Computed values

trigonal AlGa7N8 (space group P3m1), (0001) biaxial strain, ε = +1%; PBEsol; (0001) out-of-plane strain: -0.483 %
rhombohedral Mn2O6TiZr (space group R3), (0001) biaxial strain, ε = +3.6%; PBEsol (remark: not the ground state); (0001) out-of-plane strain: -3.327 %
CdZn4S4Te (space group R3m), +1% biaxial strain in the (0001) plane; PBE; (0001) out-of-plane strain: -0.610 %
trigonal Ga6In6S2Se9Te (space group P31m), (0001) biaxial strain, ε = +2.4%; PBE+D3(BJ); (0001) out-of-plane strain: -1.373 %
trigonal PtSe8SnV2 (space group P3m1), (0001) biaxial strain, ε = +1%; rev-vdW-DF2; (0001) out-of-plane strain: -1.095 %
rhombohedral GeSi3Sn (space group R3m), (0001) biaxial strain, ε = -1%; PBEsol; (0001) out-of-plane strain: 0.482 %
rhombohedral BiSb3SeTe5 (space group R3m), (0001) biaxial strain, ε = -2%; PBE+D3(BJ); (0001) out-of-plane strain: 2.253 %
trigonal Ga3InSe3Te (space group P3m1), (0001) biaxial strain, ε = +2%; PBE+D3(BJ); (0001) out-of-plane strain: -1.669 %
trigonal AlGa2In3P6 (space group P3m1), (0001) biaxial strain, ε = -1.2%; PBEsol; (0001) out-of-plane strain: 0.675 %
rhombohedral GeN8Si5 (space group R-3m), (0001) biaxial strain, ε = +1.6%; PBE; (0001) out-of-plane strain: -0.363 %
trigonal HfS2Se2Sn (space group P3m1), (0001) biaxial strain, ε = -4.5%; PBE+D3(BJ); (0001) out-of-plane strain: 2.157 %
trigonal FeMnTe2 (space group P-3m1), (0001) biaxial strain, ε = +1%; PBEsol; (0001) out-of-plane strain: -0.767 %
trigonal titanium disulfide (TiS2) (space group P-3m1), (0001) biaxial strain, ε = +1.5%; PBE+D3(BJ); (0001) out-of-plane strain: -0.577 %
rhombohedral Sb (space group R-3m), -2.4% biaxial strain in the (0001) plane; PBEsol; (0001) out-of-plane strain: 2.789 %
hexagonal AlHN2V (space group P-6m2), (0001) biaxial strain, ε = +1%; PBEsol; (0001) out-of-plane strain: -0.161 %
rhombohedral copper chromium disulfide (CuCrS2) (space group R3m), (0001) biaxial strain, ε = +1%; PBEsol; (0001) out-of-plane strain: -0.689 %
rhombohedral Ga2In3Sb5 (space group R3m), (0001) biaxial strain, ε = -2%; PBEsol; (0001) out-of-plane strain: 1.194 %
hexagonal lithium iron(III) oxide (LiFeO2) (space group P63mc), (0001) biaxial strain, ε = +1.5%; PBE (remark: not the ground state); (0001) out-of-plane strain: -0.387 %
Ba2NF (space group P-3m1), +3% biaxial strain in the (0001) plane; PBE; (0001) out-of-plane strain: -0.907 %
Zn3InGaO6 (space group R3m), +2.4% biaxial strain in the (0001) plane; PBEsol; (0001) out-of-plane strain: -2.168 %
trigonal MoReS2Te2 (space group P3m1), (0001) biaxial strain, ε = +0.8%; PBE+D3(BJ); (0001) out-of-plane strain: -0.544 %
rhombohedral Cl6Cs2InLi (space group R-3m), (0001) biaxial strain, ε = -0.8%; r2SCAN; (0001) out-of-plane strain: 0.356 %
trigonal LiNaO4Ta2 (space group P-3m1), (0001) biaxial strain, ε = +0.8%; PBE; (0001) out-of-plane strain: -0.299 %
rhombohedral Bi2FeO6Ru (space group R3), (0001) biaxial strain, ε = +2.4%; PBE (remark: not the ground state); (0001) out-of-plane strain: -3.412 %